With r²SCAN on a learned potential's paths, we obtain for In migration by the vacancy mechanism in In2S3 in R-3c (charge: 3, path: the easiest) a migration barrier E$_{m}$ of 1.16 eV.
Calculations on Ta migration by the interstitial mechanism in SiGe (ordered zinc-blende, charge +1, unpaired electrons: 2) with RPA+ on HSE06's orbitals yield a barrier to long-range migration in 3D of 2.09 eV.
Calculations on $\mathrm{V_{Ca}}$-mediated $\mathrm{Si_{Ca}}$ diffusion in fluorite-type CaF$_{2}$ (net charge 0) with DFT (r2SCAN) yield an E$_{mig}$ for 3D diffusion of 1.60 eV.
With DFT (r2SCAN), we obtain for N hopping between interstitial positions in GaSb (net charge 0, unpaired electrons: 1) (remark: The search reached its limit of time before it had tried every likely hop, so a lower path is likelier than usual; The final single points moved r2SCAN's barrier by +0.23 eV, so it depends on the k-points, or on which electronic state a run finds) a barrier to long-range migration in 3D of 0.68 eV.